Computed values

a-InGaZnO4 cooled at a rate of 270 × 10¹² K/s, O atom (bonded to 1 In and 2 Ga; 2.93 Å from the defect) at interstitial H (charge -1; as H on metal; nearest metals Zn at 1.6 Å, In at 2.1 Å, Ga at 2.3 Å, Ga at 2.9 Å and Ga at 3.0 Å) | HSE06 on r2SCAN geometries (remark: such values missed their lab check; a learned potential made the glass; usually not the lowest form at this charge) | NQCC C_Q for ¹⁷O: 4.73 MHz